Calculations on the (100) surface plane of Pd2Au3 (space group C2/m, No. 12) (thickness t = 8.1 Å) with rev-vdW-DF2 (remark: doubtful: it includes the strain energy of another functional's geometry) yield a surface energy γ of 1.6 J/m^2.
Calculations on the (001) surface of rock-salt HfN (space group Fm-3m) (20.4 Å film) with GGA-PBE yield a surface energy γ of 1.4 J/m^2.
With r2SCAN meta-GGA, we obtain for the (010) surface plane of HfWO4 (space group Cmmm, No. 65) (thickness t = 10.4 Å) a surface energy γ of 1.1 J/m^2.
With r2SCAN meta-GGA, we obtain for the (010) surface plane of ScAlGaN3 (space group C2/c, No. 15) (thickness t = 4.6 Å) (remark: doubtful: it includes the strain energy of another functional's geometry) a surface energy γ of 2.2 J/m^2.
With PBE+D3(BJ), we obtain for the (11-20) surface plane of In3PAs2 (space group P3m1, No. 156) (thickness t = 4.2 Å) (remark: doubtful: it includes the strain energy of another functional's geometry) a surface energy γ of 0.6 J/m^2.
With PET-OMat-S (machine-learned potential), we obtain for the (11-20) surface plane of wurtzite AlSb (space group P63mc, No. 186) (thickness t = 10.9 Å) a surface energy γ of 0.5 J/m^2.
With GGA-PBE, we obtain for the (11-20) surface plane of PbCdSSe (space group R3m, No. 160) (thickness t = 8.3 Å) (remark: doubtful: it includes the strain energy of another functional's geometry) a surface energy γ of 0.2 J/m^2.
With GGA-PBEsol, we obtain for the (110) surface plane of BC2N (space group P2221, No. 17) (thickness t = 5.1 Å) a surface energy γ of 2.4 J/m^2.
Calculations on the (110) surface of PtAl (space group P4/mmm) (18.1 Å film) with GGA-PBEsol yield a surface energy γ of 1.0 J/m^2.
Calculations on the (010) surface plane of PtZnGa8 (space group C222, No. 21) (thickness t = 17.3 Å) with PET-MAD-S 1.6 (machine-learned potential) yield a surface energy γ of 0.8 J/m^2.
With SCAN, we obtain for the (010) surface of WMoGeSi3 (space group Amm2) (6.8 Å film) (remark: doubtful: it includes the strain energy of another functional's geometry) a surface energy γ of 2.3 J/m^2.
Calculations on the (110) surface plane of Ta2O5 (space group Cmmm, No. 65) (thickness t = 11.1 Å) with LAK (remark: doubtful: it includes the strain energy of another functional's geometry) yield a surface energy γ of 0.7 J/m^2.
Calculations on the (010) surface of monoclinic ZrO2 (space group P21/c) (5.2 Å film) with MACE-MPA-0+D3(BJ) (machine-learned potential) yield a surface energy γ of 2.5 J/m^2. Experiment gives ZrO2 (monoclinic, P21/c) a mean surface energy of 1.9 J/m² (surface enthalpy, derived from experimental data).
Calculations on the (11-20) surface of Ta2W2CN3 (space group P3m1) (7.3 Å film) with MACE-MPA-0 (machine-learned potential) yield a surface energy γ of 2.2 J/m^2.
Calculations on the (11-20) surface of InAl2Sb3 (space group P3m1) (6.7 Å film) with GGA-PBE yield a surface energy γ of 0.5 J/m^2.
With GGA-PBEsol, we obtain for the (11-20) surface plane of FeMnSSe (space group R3m, No. 160) (thickness t = 3.5 Å) a surface energy γ of 0.4 J/m^2.